{"compound": "In1 S2 Sn1", "space_group": "P-1", "method": "r2SCAN+rVV10", "shortest In–S bond length [angstrom]": 2.49, "shortest Sn–S bond length [angstrom]": 2.52}
{"compound": "C14H16N2OS", "space_group": "P21", "method": "r2SCAN+rVV10", "shortest C–H bond length [angstrom]": 1.08, "shortest C–N bond length [angstrom]": 1.28, "C–C nearest-neighbor distance [angstrom]": 1.37, "shortest O–N bond length [angstrom]": 1.38, "shortest C–S bond length [angstrom]": 1.71}
{"compound": "Y8Ge3Se4S", "space_group": "R-3m", "method": "r2SCAN meta-GGA", "shortest Y–Ge bond length [angstrom]": 2.83, "shortest Y–S bond length [angstrom]": 2.86, "shortest Y–Se bond length [angstrom]": 2.94}
{"compound": "Pd8 V1 Zn2", "space_group": "C2/m", "method": "r2SCAN meta-GGA", "shortest Pd–Zn bond length [angstrom]": 2.60, "shortest V–Pd bond length [angstrom]": 2.64}
{"compound": "C1 Hf4 O1", "space_group": "I41md", "method": "r2SCAN meta-GGA", "shortest Hf–C bond length [angstrom]": 2.23, "shortest Hf–O bond length [angstrom]": 2.24}
{"compound": "Au3 Bi5 Sb1", "space_group": "P31m", "method": "r2SCAN+rVV10", "shortest Au–Sb bond length [angstrom]": 2.76, "shortest Au–Bi bond length [angstrom]": 2.85}
{"compound": "In2 Na3 Pd3", "space_group": "P-62m", "method": "r2SCAN meta-GGA", "shortest Pd–In bond length [angstrom]": 2.80, "Na–Na nearest-neighbor distance [angstrom]": 2.96}
{"compound": "C7H5BrClNO2", "space_group": "P1", "method": "r2SCAN+rVV10", "shortest C–H bond length [angstrom]": 1.08, "shortest C–O bond length [angstrom]": 1.21, "shortest C–N bond length [angstrom]": 1.32, "C–C nearest-neighbor distance [angstrom]": 1.38, "shortest C–Cl bond length [angstrom]": 1.73, "shortest C–Br bond length [angstrom]": 1.89}
{"compound": "C6H2Cl4InN2S4", "space_group": "Cmcm", "method": "r2SCAN+rVV10", "shortest C–H bond length [angstrom]": 1.08, "C–C nearest-neighbor distance [angstrom]": 1.39, "shortest N–S bond length [angstrom]": 1.63, "shortest In–Cl bond length [angstrom]": 2.44}
{"compound": "V4Cr2C3S3", "space_group": "C2/c", "method": "r2SCAN meta-GGA", "shortest Cr–C bond length [angstrom]": 2.08, "shortest V–C bond length [angstrom]": 2.08, "shortest Cr–S bond length [angstrom]": 2.44}
{"compound": "Br6 Eu1 Na3", "space_group": "R3", "method": "r2SCAN+rVV10", "shortest Eu–Br bond length [angstrom]": 2.85, "shortest Na–Br bond length [angstrom]": 2.89}
{"compound": "Ba1 Br4 Cs1 Na1", "space_group": "P21/m", "method": "r2SCAN+rVV10", "shortest Na–Br bond length [angstrom]": 2.69, "shortest Ba–Br bond length [angstrom]": 3.24, "shortest Cs–Br bond length [angstrom]": 3.49}
{"compound": "C8H5ClN4", "space_group": "P-1", "method": "r2SCAN+rVV10", "shortest C–H bond length [angstrom]": 1.08, "shortest C–N bond length [angstrom]": 1.32, "C–C nearest-neighbor distance [angstrom]": 1.39, "shortest C–Cl bond length [angstrom]": 1.73}
{"compound": "lanthanum sulfochloride", "space_group": "P4/nmm", "method": "r2SCAN+rVV10", "shortest La–S bond length [angstrom]": 2.85, "shortest La–Cl bond length [angstrom]": 3.11}
{"compound": "Fe1 Ir4 Rh1", "space_group": "Pmmm", "method": "r2SCAN meta-GGA", "Ir–Ir nearest-neighbor distance [angstrom]": 2.63, "shortest Fe–Ir bond length [angstrom]": 2.65, "Rh–Rh nearest-neighbor distance [angstrom]": 2.71}
{"compound": "As4 Cl1 Cu1 S3", "space_group": "Pbcm", "method": "r2SCAN+rVV10", "shortest Cu–S bond length [angstrom]": 2.23, "shortest As–S bond length [angstrom]": 2.24, "shortest Cu–Cl bond length [angstrom]": 2.36}